r2SCAN ΔSCF on r2SCAN+rVV10 geometries predicts that an N atom (in a molecule with no bond to the surface; bonded to 2 C and Si) of intact adsorbed SiH3(NiPr2) on clean (111) surface of iridium (0.98 nm⁻² coverage) (remark: not checked against measurements; at best metastable, as a reacted form is lower) has a core-level N 1s binding-energy shift (relative to N bonded to 2 C and Si in gaseous SiH3(NiPr2), after adding the adsorbate-free surface's work function) of -0.72 eV, an initial-state part of the N 1s shift (relative to N bonded to 2 C and Si in gaseous SiH3(NiPr2), after adding the adsorbate-free surface's work function) of 0.89 eV and a final-state (screening) part of the N 1s shift (relative to N bonded to 2 C and Si in gaseous SiH3(NiPr2), after adding the adsorbate-free surface's work function) of -1.61 eV.
DFT-r2SCAN gives the Pt-Ge pair (Pt_Si–Ge_Si) in Si-I (net magnetization 1 μB (q = +1), 0 μB (q = 0)) (remark: the spin is unsure; the pair isn't bound at some charges; other motions may carry the capture; the carrier changes its orbital on the way; such barriers missed their lab check, and real ones can be far lower) a Marcus capture barrier (electron capture at charge +1) of 0.30 eV.